Calculated properties

Formula & Symmetry & Method & Remark & Result \\
\hline
SiSnSr & C2/m, monoclinic & DFT (r2SCAN) & - & spectral reflectance R(λ) at 450 nm 50 %; spectral reflectance R(λ) at 550 nm 50 %; spectral reflectance R(λ) at 633 nm 49 %; spectral reflectance R(λ) at 650 nm 49 % \\
Pt9Cu3B5 & P-62m & DFT (r2SCAN) & - & ρλ along the worst axis 66.8 ×10⁻¹⁶ Ω m² \\
Pt4RhRu & P4/mmm, tetragonal & DFT (r2SCAN) & metallic, and in good metals electrons carry most of the heat & B/G 2.45; P-wave velocity VP 4.79 km s⁻¹; transverse wave speed cT 2.46 km s⁻¹; mean sound velocity vm 2.76 km s⁻¹; T_Debye 334 K; minimum lattice contribution to the thermal conductivity 0.90 W/m·K \\
BaO24P6Sn4 & R-3, rhombohedral & DFT (r2SCAN) & - & formation energy per atom -2.34 eV atom⁻¹ \\
Ge2LaPt & Immm, orthorhombic & DFT (r2SCAN) & - & interband imaginary permittivity ε″ at 0.5 eV 38; interband imaginary permittivity ε″ at 0.75 eV 29; interband imaginary permittivity ε″ at 1 eV 19; interband imaginary permittivity ε″ at 1.25 eV 19; interband imaginary permittivity ε″ at 1.5 eV 21; interband imaginary permittivity ε″ at 2 eV 17 \\
B2Mg2Rh5V & P4/mbm, tetragonal & DFT (r2SCAN) & - & modulus of elasticity in shear 96.5 GPa; tensile modulus 250 GPa; Poisson's ratio ν 0.30; ρ_calc 8.31 g/cc; bulk modulus 206 GPa; universal elastic anisotropy (AU) 0.13 \\
Yb5Rh4Ge10 & P4/mbm & DFT (r2SCAN) & - & avg. Bader charge (Yb) 1.47 e; avg. Bader charge (Rh) -0.95 e; avg. Bader charge (Ge) -0.35 e \\
C10H9N3O4 & P-1 & r2SCAN+rVV10 shifted to the HSE06 gap & - & refractive index extrapolated to infinite wavelength 1.81; clamped-ion dielectric permittivity ε(∞) 3.28; index of refraction at 589 nm 1.87; zero-frequency electronic birefringence Δn(0) 0.408; birefringence Δn at 589 nm 0.485; V-number 16 \\
(NH4)2Cu(PO3F)2·2H2O & C2/m & r2SCAN+U+rVV10 & - & avg. Bader charge (N) -1.17 e; avg. Bader charge (H) 0.54 e; avg. Bader charge (Cu) 1.36 e; avg. Bader charge (P) 3.88 e; avg. Bader charge (O) -1.45 e; avg. Bader charge (F) -0.85 e \\
Fe2Li2O5Ti & P1, triclinic & r2SCAN+U & - & number of electrons in occupied 3d states per Fe atom 6.2; iron 3d band centre (filled states only, valence band top at zero) -3.73 eV; number of electrons in occupied 3d states per Ti atom 2.0; titanium 3d band centre (filled states only, valence band top at zero) -4.90 eV; number of electrons in occupied 2p states per O atom 5.2; oxygen 2p band centre (filled states only, valence band top at zero) -4.15 eV \\
SrLaZn4 & Imm2 & DFT (r2SCAN) & - & hyperbolic spectral bandwidth Δ(ħω) 0.00 eV; mean interband ε″ (800–2500 nm) 47 \\
Al5Mg2Ta & I4/mmm, tetragonal & DFT (r2SCAN) & - & bare intraband plasma frequency ħω_p 4.74 eV; minimum principal-axis bare plasma energy ħω_p,min 3.54 eV; first (lowest) plasmon energy 15.79 eV; plasmonic figure of merit −ε′/ε″ at 633 nm 0.07; solar absorptivity of the opaque material 37 %; light transmittance τv of a 10 nm layer 13 % \\
CaHf2Ni9 & R-3m, rhombohedral & DFT (r2SCAN) & - & N(EF) including spin-orbit coupling 0.81 per eV per atom; cohesion energy calculated with SO coupling 4.91 eV atom⁻¹ \\
ScZr3Al8 & R3m & DFT (r2SCAN) & - & formation energy per atom -0.58 eV atom⁻¹ \\
B4IrLa2Rh4 & Fmmm, orthorhombic & DFT (r2SCAN) & - & bulk modulus K 196 GPa \\
RaLa2Cr2TiO9 & Cmmm & r2SCAN+U & - & largest sphere-integrated spin magnetisation 2.34 Bohr magnetons \\